DFT results

AlAs5BGa3 [Imm2] by HSE06 (remark: doubtful: it includes the strain energy of another functional's geometry) -> enthalpy of formation -0.3 eV per atom
Au3V [Pmmn], Nb dopant on a vanadium site, sublattice concentration 1/8 by PBEsol -> substitution energy E_sub -0.4 eV
HfTiSi [P4/nmm] by OFR2 -> DOS within ~0.2 eV of EF 0.814 states/eV per atom
Ti4GaSn [P-6m2], (11-20) surface, 6.9 Å film by PBEsol -> DOS within ~0.2 eV of EF 1.234 states/eV per atom
RhNi3Al4 [P4/mmm] by PBEsol -> second-order elastic constant C33 255.6 GPa, second-order elastic constant C44 124.6 GPa, Poisson's ratio (Voigt–Reuss–Hill average) 0.287, longitudinal wave velocity of the polycrystalline aggregate 6.758 km s⁻¹, transverse sound velocity vt of the polycrystalline aggregate 3.691 km s⁻¹, elastic-constant Debye temperature TD 533.7 K
ZrTiPd6 [P63/mmc] by r2SCAN+SOC -> atomic volume 15 A^3/atom
AlCo2Mn [Fm-3m], (110)-oriented surface, film 4.0 angstroms in thickness by BEEF-vdW -> net magnetization 1.1 μ_B/atom
BaS6Ta2 [C2/m] by r²SCAN -> atomic volume 27 A^3/atom